Relaxed structures from a DFT study of these cases:
- B on C's site with added H near the interface of SiO2 on the polar faces of 4H-SiC
- B on C's site near the interface of SiO2 on the polar faces of 4H-SiC

They can include metastable forms and reference structures, such as a clean host or a free molecule. Learned potentials proposed many of the starting structures, and made any amorphous part.

A periodic cell (BC90H9O63Si120, charge -1, net moment 1 μB), relaxed in r2SCAN:
283
Lattice="11.0972 0 0 -0.4268 11.089 0 -0.8096 0.6209 25.9901" pbc="T T T"
C 4.067 4.639 0.496
C 4.937 1.638 0.634
C 3.177 7.629 0.616
C 10.857 0.113 0.75
C 7.968 1.043 0.721
C 1.891 2.385 0.745
C 0.978 5.305 0.717
C 6.165 6.867 0.687
C 8.283 9.029 0.689
C 2.323 10.563 0.744
C 10.02 3.055 0.77
C 7.04 3.894 0.761
C 9.19 6.07 0.802
C 0.189 8.291 0.789
C 5.31 9.819 0.77
Si 3.63 2.901 1.227
Si 2.76 5.857 1.164
Si 6.604 2.178 1.334
Si 5.746 5.134 1.285
Si 7.86 7.324 1.345
Si 4.884 8.088 1.324
Si 1.901 8.821 1.334
Si 7.04 10.323 1.261
Si 1.466 0.664 1.37
Si 0.612 3.582 1.374
Si 8.744 4.322 1.379
Si -0.219 6.588 1.427
Si 9.99 9.502 1.37
Si 4.04 11.045 1.352
Si 9.64 1.367 1.483
C 3.626 2.903 3.148
C 2.757 5.848 3.113
C 1.476 0.671 3.246
C 6.604 2.154 3.215
C 0.624 3.612 3.247
C 8.744 4.362 3.246
C 5.736 5.116 3.18
C 7.882 7.323 3.224
C 4.886 8.074 3.204
C 1.911 8.808 3.218
C 10.008 9.524 3.248
C 7.043 10.313 3.177
C 4.042 11.038 3.225
C 9.612 1.389 3.313
C -0.215 6.576 3.278
Si 6.18 0.432 3.847
Si 3.192 1.181 3.849
Si 5.319 3.391 3.829
Si 2.345 4.131 3.812
Si 7.445 5.597 3.848
Si 4.455 6.343 3.818
Si 1.503 7.077 3.847
Si 6.598 8.574 3.832
Si 0.219 1.899 3.914
Si 8.312 2.637 3.874
Si 10.453 4.847 3.886
Si 9.588 7.808 3.885
Si 3.613 9.307 3.855
Si 0.627 10.03 3.876
Si 8.734 10.754 3.892
C 6.182 0.42 5.731
C 3.194 1.177 5.745
C 8.318 2.639 5.742
C 5.325 3.385 5.719
C 2.345 4.135 5.714
C 7.449 5.599 5.737
C 4.46 6.345 5.72
C 1.499 7.08 5.741
C 6.596 8.568 5.729
C 3.614 9.3 5.741
C 0.212 1.902 5.785
C 10.452 4.855 5.761
C 9.591 7.812 5.764
C 0.63 10.034 5.767
C 8.732 10.759 5.771
Si 6.608 2.145 6.348
Si 1.492 0.675 6.407
Si 9.59 1.402 6.384
Si 3.618 2.908 6.369
Si 0.65 3.633 6.386
Si 8.738 4.364 6.369
Si 5.735 5.111 6.359
Si 2.767 5.848 6.383
Si -0.21 6.583 6.373
Si 7.87 7.331 6.364
Si 4.889 8.068 6.372
Si 1.916 8.805 6.394
Si 10.019 9.538 6.4
Si 7.02 10.283 6.394
Si 4.048 11.02 6.375
C 6.619 2.14 8.205
C 3.623 2.916 8.24
C 8.739 4.364 8.242
C 5.732 5.114 8.241
C -0.209 6.589 8.247
C 7.865 7.337 8.238
C 4.055 11.007 8.246
C 1.484 0.676 8.29
C 9.586 1.398 8.254
C 0.657 3.63 8.262
C 2.76 5.852 8.279
C 4.89 8.062 8.266
C 1.915 8.811 8.281
C 10.017 9.541 8.282
C 7.02 10.283 8.284
Si 6.997 3.857 8.833
Si 9.165 6.117 8.831
Si 7.878 0.926 8.909
Si 4.905 1.662 8.858
Si 1.946 2.394 8.943
Si 10.047 3.114 8.854
Si 4.034 4.612 8.92
Si 1.054 5.349 8.915
Si 6.165 6.829 8.893
Si 3.186 7.575 8.921
Si 0.206 8.31 8.907
Si 8.3 9.052 8.906
Si 5.31 9.787 8.924
Si 2.352 10.554 8.934
Si -0.654 11.274 8.91
H 3.746 1.354 10.083
C 10.028 3.105 10.716
C 6.98 3.852 10.686
C 9.152 6.12 10.682
C 7.881 0.92 10.822
C 4.012 4.643 10.835
C 1.036 5.352 10.828
C 6.161 6.816 10.791
C 3.178 7.575 10.831
C 0.177 8.292 10.798
C 8.29 9.047 10.802
C 5.308 9.746 10.834
C 2.3 10.491 10.827
C -0.669 11.279 10.804
B 4.79 1.629 10.872
C 1.861 2.438 10.856
Si 8.714 4.357 11.116
Si 1.473 0.683 11.423
Si 5.756 5.081 11.396
Si -0.273 6.565 11.405
Si 7.872 7.3 11.394
Si 1.874 8.792 11.436
Si 10.007 9.549 11.402
Si 7.006 10.281 11.441
Si 9.579 1.428 11.454
Si 6.603 2.163 11.456
Si 0.573 3.634 11.47
Si 2.746 5.859 11.465
Si 4.895 8.042 11.47
Si 4.003 10.927 11.546
Si 3.543 2.957 11.576
C 8.723 4.341 12.844
C 1.469 0.68 13.287
C 5.801 5.077 13.286
C -0.301 6.538 13.312
C 7.888 7.275 13.296
C 1.861 8.79 13.32
C 10.005 9.563 13.277
C 7.009 10.28 13.337
C 9.575 1.455 13.438
C 6.617 2.176 13.417
C 0.543 3.635 13.434
C 2.763 5.862 13.381
C 4.905 8.046 13.423
C 3.554 2.944 13.537
C 4.005 10.95 13.467
Si 7.622 5.441 13.815
Si 8.342 2.88 13.907
Si 10.177 4.801 13.874
Si 4.536 6.293 13.937
Si 1.401 7.072 13.92
Si 9.582 7.82 13.858
Si 0.607 10.047 13.902
Si 8.717 10.783 13.936
Si 6.159 0.425 13.981
Si 3.155 1.147 13.986
Si 0.212 1.879 14.004
Si 5.338 3.41 13.987
Si 6.647 8.528 13.972
Si 2.221 4.204 14.079
Si 3.541 9.202 14.064
C 8.712 4.429 15.171
H 1.238 7.135 15.37
O 9.524 7.954 15.494
O 6.063 0.425 15.606
O 2.945 1.026 15.624
O 5.517 3.626 15.626
O 4.761 6.158 15.576
O 6.973 8.57 15.612
O 0.655 10.213 15.556
O 8.72 10.528 15.575
O 0.413 1.663 15.674
O 1.947 4.5 15.698
O 3.307 8.915 15.684
Si 8.471 9.017 16.138
Si 1.516 0.548 16.236
H 8.694 4.478 16.257
Si 5.167 4.912 16.539
H 10.386 1.749 17.087
Si 2.379 5.13 17.128
Si 3.066 8.236 17.142
Si 6.211 0.75 17.159
O 2.423 6.745 17.155
O 7.433 1.792 17.336
O 3.861 4.558 17.431
O 6.251 5.293 17.677
O 8.737 8.97 17.711
O 4.873 1.46 17.761
O 4.532 8.172 17.814
O 1.211 11.511 17.842
O 6.064 10.414 17.899
O 10.009 1.547 17.957
O 2.088 9.109 18.098
Si 8.598 2.163 18.389
O 1.486 4.574 18.361
O 8.711 3.785 18.53
O 8.941 6.493 18.714
Si 5.565 9.068 18.656
Si 8.38 8.001 18.947
Si 1.471 10.337 18.952
O 6.769 8.073 19.07
Si 4.55 2.217 19.16
O 2.986 2.593 19.309
Si 5.869 5.045 19.27
O 5.478 3.488 19.436
Si 8.691 5.087 19.494
Si 1.875 3.695 19.677
O 0.055 10.029 19.659
O 8.158 1.46 19.783
H 4.819 5.935 19.756
O 4.833 9.548 20.003
O 0.52 2.992 20.225
O 7.218 5.239 20.15
O 2.493 10.684 20.187
O 4.972 1.162 20.304
O 9.038 8.603 20.283
O 9.795 4.879 20.651
Si 4.048 10.769 20.685
Si 10.084 9.705 20.823
O 2.431 4.646 20.899
Si 8.662 1.177 21.284
Si -0.528 3.614 21.309
O 9.251 11.001 21.323
O 9.505 2.491 21.74
O 1.053 6.709 21.751
O -0.233 9.038 22.078
O 7.343 0.937 22.211
Si 1.646 5.258 22.185
O 4.51 10.674 22.237
O 0.398 4.237 22.509
Si 0.196 7.648 22.756
Si 5.619 11.529 23.072
O 9.966 6.805 23.195
O 2.527 5.528 23.515
O 5.224 1.583 23.832
O 1.145 7.926 24.042
O 8.84 4.465 24.087
O 4.099 3.708 24.209
O 9.78 2.039 24.31
O 5.083 5.995 24.299
O 3.941 8.186 24.257
O 6.681 8.253 24.264
O 2.393 10.12 24.322
O 8.711 10.384 24.32
O 6.163 10.657 24.305
O 0.005 11.238 24.32
O 2.624 1.586 24.353
Si 9.595 5.884 24.465
Si 3.681 5.184 24.607
Si 4.073 2.214 24.746
Si 5.327 7.518 24.812
Si 2.448 8.566 24.761
Si 7.322 9.675 24.83
Si 1.504 11.322 24.895
Si 9.64 11.63 24.88
Si 8.808 3.127 25.037
O 7.458 2.142 25.309
O -0.088 5.675 25.274
O 8.55 6.77 25.341
H 0.999 3.017 25.64
H 6.263 4.505 25.656
H -0.642 8.866 25.684
H 4.467 10.449 25.668

A periodic cell (BC90H9O63Si120, charge -1, net moment 1 μB), relaxed in r2SCAN:
283
Lattice="11.0972 0 0 -0.4268 11.089 0 -0.8096 0.6209 25.9901" pbc="T T T"
C 4.059 4.635 0.496
C 4.929 1.634 0.635
C 3.168 7.625 0.616
C 7.959 1.04 0.723
C 1.883 2.381 0.746
C 0.969 5.301 0.716
C 6.156 6.862 0.688
C 8.274 9.026 0.69
C 2.315 10.559 0.745
C 10.848 0.11 0.75
C 10.011 3.051 0.772
C 7.03 3.889 0.763
C 9.181 6.066 0.801
C 0.18 8.288 0.789
C 5.301 9.815 0.77
Si 3.623 2.897 1.227
Si 2.751 5.853 1.163
Si 6.594 2.174 1.338
Si 5.737 5.129 1.286
Si 7.851 7.32 1.344
Si 4.875 8.084 1.324
Si 1.892 8.817 1.333
Si 7.031 10.32 1.262
Si 1.457 0.66 1.37
Si 0.603 3.578 1.373
Si 8.734 4.317 1.379
Si -0.228 6.584 1.425
Si 9.981 9.498 1.369
Si 4.031 11.041 1.352
Si 9.631 1.364 1.484
C 3.617 2.897 3.149
C 2.747 5.843 3.112
C 1.466 0.667 3.246
C 6.593 2.149 3.221
C 0.614 3.608 3.248
C 8.732 4.356 3.248
C 5.726 5.11 3.182
C 7.873 7.318 3.223
C 4.876 8.069 3.203
C 1.901 8.804 3.217
C 9.997 9.52 3.247
C 7.032 10.31 3.179
C 4.032 11.034 3.227
C 9.601 1.386 3.316
C -0.226 6.571 3.275
Si 3.182 1.177 3.85
Si 5.307 3.385 3.835
Si 2.336 4.126 3.812
Si 7.435 5.593 3.849
Si 4.446 6.338 3.817
Si 1.493 7.071 3.843
Si 6.589 8.57 3.831
Si 6.169 0.427 3.853
Si 0.208 1.894 3.914
Si 8.298 2.631 3.881
Si 10.441 4.843 3.884
Si 9.579 7.804 3.883
Si 3.603 9.303 3.855
Si 0.617 10.026 3.874
Si 8.724 10.75 3.892
C 6.168 0.414 5.739
C 3.183 1.171 5.746
C 5.311 3.379 5.729
C 2.336 4.127 5.715
C 7.438 5.595 5.737
C 4.45 6.339 5.717
C 1.488 7.072 5.734
C 6.587 8.564 5.728
C 3.604 9.296 5.741
C 0.199 1.896 5.785
C 8.299 2.631 5.753
C 10.437 4.85 5.758
C 9.581 7.808 5.762
C 0.62 10.03 5.765
C 8.722 10.755 5.77
Si 1.483 0.67 6.406
Si 9.577 1.396 6.387
Si 6.587 2.137 6.371
Si 3.606 2.897 6.378
Si 0.635 3.63 6.377
Si 8.723 4.359 6.372
Si 5.726 5.106 6.36
Si 2.757 5.843 6.376
Si -0.221 6.578 6.369
Si 7.861 7.326 6.363
Si 4.88 8.062 6.367
Si 1.904 8.796 6.384
Si 10.009 9.533 6.399
Si 7.012 10.278 6.396
Si 4.034 11.018 6.382
C 6.583 2.127 8.236
C 0.635 3.633 8.25
C 8.724 4.358 8.244
C 5.723 5.107 8.24
C -0.219 6.584 8.242
C 7.859 7.333 8.236
C 1.483 0.674 8.292
C 9.575 1.393 8.256
C 3.6 2.898 8.256
C 2.751 5.845 8.269
C 4.883 8.056 8.257
C 1.902 8.794 8.268
C 10.011 9.539 8.279
C 7.013 10.281 8.284
C 4.031 11.003 8.258
Si 6.985 3.847 8.847
Si 9.157 6.112 8.832
Si 7.866 0.924 8.926
Si 4.864 1.646 8.924
Si 1.909 2.415 8.93
Si 10.033 3.11 8.854
Si 4.025 4.612 8.917
Si 1.047 5.349 8.911
Si 6.161 6.825 8.892
Si 3.183 7.567 8.916
Si 0.195 8.302 8.903
Si 8.296 9.049 8.908
Si 5.306 9.777 8.921
Si 2.337 10.518 8.92
Si -0.66 11.272 8.916
C 10.036 3.102 10.714
C 6.989 3.85 10.699
C 9.16 6.119 10.68
C 7.898 0.916 10.837
C 1.877 2.448 10.827
C 4.023 4.671 10.819
C 1.041 5.353 10.821
C 6.173 6.813 10.788
C 3.185 7.579 10.823
C 0.187 8.292 10.793
C 8.305 9.044 10.8
C 5.336 9.723 10.818
C 2.32 10.491 10.801
C -0.647 11.28 10.802
B 4.86 1.641 10.899
Si 8.722 4.357 11.118
Si 1.511 0.692 11.422
Si 5.769 5.082 11.398
Si -0.265 6.566 11.403
Si 7.882 7.299 11.393
Si 1.884 8.798 11.427
Si 10.021 9.552 11.401
Si 7.025 10.276 11.443
Si 9.598 1.422 11.458
Si 6.622 2.161 11.502
Si 3.555 2.994 11.543
Si 0.584 3.632 11.461
Si 2.75 5.869 11.461
Si 4.907 8.032 11.467
Si 4.036 10.892 11.515
H 3.751 1.336 11.829
C 8.738 4.338 12.845
C 1.465 0.678 13.277
C 5.816 5.078 13.285
C -0.288 6.539 13.308
C 7.901 7.272 13.293
C 1.876 8.796 13.307
C 10.019 9.561 13.274
C 7.026 10.274 13.336
C 9.59 1.456 13.443
C 6.641 2.176 13.446
C 0.56 3.635 13.422
C 2.772 5.869 13.373
C 4.919 8.039 13.416
C 3.57 2.973 13.524
C 4.037 10.925 13.452
Si 7.636 5.44 13.813
Si 3.173 1.149 13.911
Si 8.362 2.881 13.915
Si 10.195 4.8 13.867
Si 4.547 6.29 13.933
Si 1.415 7.08 13.911
Si 9.595 7.819 13.855
Si 0.62 10.052 13.895
Si 8.733 10.781 13.935
Si 6.173 0.413 13.984
Si 0.23 1.878 14.001
Si 5.347 3.414 13.989
Si 6.659 8.524 13.968
Si 2.238 4.209 14.074
Si 3.56 9.201 14.059
C 8.733 4.425 15.17
H 1.253 7.148 15.36
O 9.536 7.951 15.491
O 0.678 10.216 15.547
O 6.073 0.406 15.609
O 2.975 1.029 15.572
O 5.535 3.63 15.628
O 4.766 6.158 15.572
O 6.983 8.564 15.609
O 8.733 10.524 15.573
O 0.439 1.668 15.669
O 1.95 4.509 15.69
O 3.321 8.908 15.677
Si 8.482 9.013 16.134
Si 1.56 0.557 16.209
H 8.719 4.478 16.256
Si 5.173 4.914 16.538
H 10.409 1.738 17.089
Si 2.384 5.13 17.123
Si 3.075 8.235 17.137
Si 6.219 0.745 17.158
O 2.429 6.744 17.154
O 7.444 1.785 17.329
O 3.866 4.556 17.427
O 6.254 5.3 17.678
O 8.744 8.965 17.707
O 1.676 0.429 17.82
O 4.882 1.46 17.757
O 4.539 8.172 17.814
O 6.073 10.413 17.907
O 10.021 1.543 17.956
O 2.094 9.107 18.091
Si 8.608 2.158 18.382
O 1.492 4.57 18.357
O 8.717 3.78 18.526
O 8.947 6.488 18.709
Si 5.573 9.065 18.659
Si 8.388 7.996 18.942
Si 1.484 10.345 18.936
O 6.778 8.07 19.073
Si 4.559 2.215 19.155
O 2.995 2.592 19.31
Si 5.874 5.045 19.269
O 5.485 3.488 19.432
Si 8.696 5.082 19.489
O 0.064 10.047 19.646
Si 1.881 3.693 19.673
O 8.165 1.457 19.778
H 4.825 5.933 19.76
O 4.842 9.542 20.008
O 7.225 5.236 20.148
O 0.527 2.987 20.221
O 2.503 10.686 20.176
O 4.983 1.16 20.299
O 9.056 8.6 20.273
O 9.8 4.873 20.646
Si 4.055 10.767 20.679
Si -1.001 9.708 20.811
O 2.432 4.645 20.897
Si 8.666 1.173 21.279
Si -0.523 3.607 21.303
O 9.254 10.996 21.318
O 9.51 2.485 21.738
O 1.049 6.704 21.749
O -0.223 9.037 22.067
O 7.346 0.934 22.209
Si 1.645 5.254 22.182
O 4.509 10.675 22.235
O 0.399 4.23 22.507
Si 0.192 7.647 22.75
Si 5.619 11.529 23.068
O 9.961 6.806 23.194
O 2.523 5.525 23.515
O 5.223 1.582 23.83
O 1.139 7.922 24.041
O 8.833 4.463 24.088
O 4.095 3.704 24.211
O 9.769 2.035 24.311
O 5.077 5.991 24.301
O 3.933 8.182 24.258
O 6.673 8.25 24.266
O 2.385 10.116 24.323
O 8.706 10.379 24.322
O 6.159 10.657 24.304
O -0.002 11.238 24.321
O 2.62 1.582 24.353
Si 9.588 5.882 24.462
Si 3.675 5.18 24.606
Si 4.07 2.209 24.745
Si 5.319 7.514 24.813
Si 2.44 8.562 24.76
Si 7.314 9.673 24.83
Si 1.497 11.319 24.895
Si 9.632 11.627 24.88
Si 8.799 3.125 25.037
O 7.447 2.142 25.312
O -0.096 5.67 25.273
O 8.543 6.766 25.341
H 0.992 3.014 25.641
H 6.252 4.498 25.659
H -0.651 8.862 25.684
H 4.459 10.446 25.668

A periodic cell (BC90H9O63Si120, charge -2), relaxed in r2SCAN:
283
Lattice="11.0972 0 0 -0.4268 11.089 0 -0.8096 0.6209 25.9901" pbc="T T T"
C 4.065 4.635 0.499
C 4.935 1.633 0.636
C 3.175 7.624 0.618
C 7.964 1.039 0.723
C 1.888 2.381 0.745
C 0.976 5.3 0.719
C 6.162 6.862 0.689
C 8.279 9.024 0.691
C 2.32 10.558 0.745
C 10.853 0.108 0.751
C 10.017 3.051 0.771
C 7.037 3.889 0.764
C 9.186 6.065 0.807
C 0.185 8.286 0.789
C 5.307 9.814 0.771
Si 3.627 2.896 1.234
Si 2.757 5.853 1.172
Si 6.601 2.174 1.341
Si 5.744 5.128 1.294
Si 4.882 8.084 1.332
Si 1.897 8.816 1.337
Si 7.036 10.318 1.27
Si 1.462 0.66 1.375
Si 0.609 3.578 1.378
Si 8.741 4.316 1.388
Si -0.222 6.583 1.434
Si 7.857 7.319 1.352
Si 9.986 9.496 1.375
Si 4.037 11.04 1.358
Si 9.634 1.363 1.488
C 3.623 2.898 3.149
C 2.754 5.844 3.114
C 1.47 0.666 3.245
C 6.6 2.149 3.217
C 0.62 3.609 3.244
C 5.733 5.111 3.183
C 7.879 7.317 3.227
C 4.883 8.068 3.206
C 1.907 8.802 3.215
C 10.002 9.518 3.247
C 7.039 10.309 3.18
C 4.038 11.033 3.227
C 9.605 1.385 3.314
C 8.74 4.356 3.252
C -0.218 6.57 3.28
Si 5.316 3.385 3.839
Si 2.34 4.127 3.819
Si 4.452 6.338 3.827
Si 6.594 8.569 3.841
Si 6.176 0.428 3.857
Si 3.187 1.176 3.856
Si 0.212 1.897 3.917
Si 8.303 2.631 3.889
Si 10.45 4.841 3.897
Si 7.442 5.591 3.858
Si 1.5 7.073 3.856
Si 9.585 7.802 3.892
Si 3.608 9.301 3.862
Si 0.622 10.022 3.877
Si 8.73 10.75 3.9
C 6.179 0.417 5.733
C 3.185 1.171 5.744
C 5.322 3.38 5.721
C 2.34 4.132 5.711
C 7.447 5.594 5.742
C 4.458 6.339 5.723
C 1.496 7.078 5.743
C 6.594 8.564 5.733
C 3.609 9.294 5.739
C 0.199 1.902 5.776
C 8.304 2.632 5.755
C 10.45 4.848 5.767
C 9.587 7.805 5.767
C 0.623 10.022 5.756
C 8.729 10.754 5.774
Si 1.471 0.665 6.395
Si 9.583 1.399 6.395
Si 6.592 2.138 6.386
Si 3.614 2.905 6.374
Si 0.65 3.623 6.405
Si 8.735 4.357 6.383
Si 5.733 5.103 6.369
Si 2.762 5.844 6.389
Si -0.21 6.576 6.383
Si 7.867 7.325 6.372
Si 4.884 8.064 6.379
Si 1.913 8.806 6.412
Si 10.016 9.531 6.406
Si 7.017 10.281 6.404
Si 4.045 11.015 6.381
C 1.415 0.651 8.236
C 6.58 2.127 8.239
C 3.626 2.943 8.217
C 5.737 5.11 8.247
C 7.865 7.33 8.243
C 4.071 10.984 8.226
C 9.57 1.395 8.26
C 0.672 3.608 8.272
C 8.739 4.357 8.251
C 2.76 5.856 8.28
C -0.205 6.583 8.253
C 4.892 8.054 8.267
C 1.917 8.83 8.291
C 10.008 9.527 8.285
C 7.023 10.279 8.29
Si 6.993 3.838 8.847
Si 9.17 6.111 8.835
Si 7.86 0.933 8.922
Si 4.81 1.635 8.95
Si 10.063 3.107 8.857
Si 4.033 4.613 8.915
Si 1.06 5.328 8.914
Si 6.166 6.823 8.896
Si 3.179 7.586 8.921
Si 0.219 8.312 8.907
Si 8.299 9.045 8.91
Si 5.309 9.783 8.921
Si -0.672 11.266 8.902
Si 2.008 2.308 8.965
Si 2.358 10.646 8.954
H 3.159 1.171 9.539
C 10.044 3.104 10.722
C 7.009 3.862 10.7
C 9.167 6.123 10.687
C 7.912 0.918 10.836
C 4.025 4.639 10.832
C 1.048 5.35 10.831
C 6.17 6.816 10.796
C 3.188 7.573 10.833
C 0.189 8.292 10.802
C 8.299 9.044 10.806
C 5.317 9.75 10.832
C 2.307 10.487 10.845
C -0.655 11.273 10.804
B 4.896 1.654 10.915
C 1.869 2.435 10.876
Si 8.733 4.36 11.12
Si 1.487 0.68 11.429
Si 5.767 5.077 11.394
Si -0.257 6.566 11.403
Si 7.882 7.299 11.394
Si 1.889 8.793 11.437
Si 10.018 9.548 11.401
Si 7.015 10.284 11.438
Si 9.602 1.423 11.451
Si 6.638 2.167 11.49
Si 3.584 2.918 11.537
Si 0.592 3.631 11.472
Si 2.762 5.852 11.46
Si 4.904 8.049 11.465
Si 4.018 10.973 11.513
C 8.744 4.342 12.851
C 1.48 0.678 13.299
C 5.814 5.075 13.291
C -0.285 6.539 13.315
C 7.9 7.274 13.299
C 1.874 8.788 13.326
C 10.017 9.562 13.281
C 7.021 10.28 13.34
C 9.594 1.456 13.447
C 0.559 3.636 13.443
C 2.778 5.859 13.381
C 4.917 8.047 13.424
C 6.654 2.181 13.455
C 3.572 2.938 13.533
C 4.019 10.954 13.463
Si 7.637 5.44 13.815
Si 8.367 2.884 13.917
Si 10.197 4.803 13.876
Si 4.549 6.293 13.933
Si 1.419 7.07 13.919
Si 9.596 7.819 13.857
Si 0.62 10.045 13.905
Si 8.729 10.785 13.935
Si 6.17 0.427 13.98
Si 3.173 1.147 13.985
Si 0.228 1.879 14.008
Si 5.352 3.405 13.987
Si 6.658 8.528 13.969
Si 2.245 4.196 14.071
Si 3.556 9.211 14.055
C 8.735 4.43 15.177
H 1.255 7.127 15.369
O 9.537 7.952 15.497
O 6.07 0.403 15.612
O 2.96 1.024 15.63
O 5.522 3.628 15.634
O 4.768 6.163 15.579
O 6.982 8.567 15.615
O 0.665 10.207 15.564
O 8.731 10.528 15.579
O 0.422 1.661 15.686
O 1.974 4.498 15.698
O 3.323 8.919 15.684
Si 8.482 9.015 16.132
Si 1.53 0.546 16.232
H 8.719 4.484 16.263
Si 5.178 4.917 16.537
H 10.396 1.731 17.083
Si 2.395 5.132 17.124
Si 3.078 8.238 17.135
Si 6.217 0.745 17.156
O 2.433 6.747 17.164
O 7.437 1.79 17.338
O 3.878 4.569 17.446
O 6.263 5.296 17.68
O 8.744 8.967 17.71
O 4.881 1.457 17.763
O 4.541 8.173 17.819
O 1.221 11.51 17.845
O 6.074 10.418 17.916
O 10.015 1.544 17.957
O 2.101 9.107 18.102
Si 8.604 2.158 18.386
O 1.498 4.575 18.359
O 8.718 3.779 18.538
O 8.947 6.489 18.716
Si 5.572 9.067 18.66
Si 8.387 7.998 18.943
Si 1.482 10.336 18.949
O 6.777 8.072 19.078
Si 4.56 2.215 19.158
O 2.996 2.594 19.315
Si 5.875 5.044 19.267
O 5.489 3.486 19.439
Si 8.695 5.084 19.495
Si 1.884 3.698 19.674
O 0.067 10.026 19.663
O 8.165 1.456 19.782
H 4.827 5.932 19.76
O 4.841 9.543 20.011
O 0.528 2.994 20.222
O 7.223 5.237 20.153
O 2.501 10.684 20.189
O 4.98 1.161 20.304
O 9.048 8.598 20.281
O 9.799 4.877 20.654
Si 4.055 10.767 20.686
Si 10.092 9.701 20.822
O 2.436 4.647 20.901
Si 8.667 1.173 21.283
Si -0.521 3.61 21.306
O 9.255 10.995 21.321
O 9.514 2.485 21.737
O 1.049 6.703 21.753
O -0.231 9.032 22.08
O 7.347 0.936 22.211
Si 1.649 5.255 22.188
O 4.515 10.675 22.239
O 0.404 4.229 22.509
Si 0.193 7.642 22.761
Si 5.622 11.531 23.075
O 9.962 6.801 23.198
O 2.529 5.525 23.517
O 5.225 1.585 23.83
O 1.145 7.919 24.044
O 8.841 4.459 24.086
O 4.094 3.703 24.21
O 9.774 2.033 24.31
O 5.08 5.991 24.3
O 3.938 8.181 24.259
O 6.675 8.252 24.265
O 2.386 10.113 24.322
O 8.709 10.379 24.321
O 6.164 10.657 24.305
O 0.002 11.238 24.32
O 2.627 1.577 24.351
Si 9.59 5.878 24.469
Si 3.679 5.18 24.615
Si 4.072 2.21 24.751
Si 5.323 7.514 24.819
Si 2.446 8.561 24.767
Si 7.319 9.672 24.836
Si 1.501 11.317 24.9
Si 9.637 11.626 24.885
Si 8.805 3.122 25.041
O 7.453 2.139 25.309
O -0.09 5.675 25.274
O 8.541 6.759 25.343
H 0.998 3.013 25.64
H 6.262 4.501 25.66
H -0.648 8.859 25.685
H 4.465 10.444 25.67
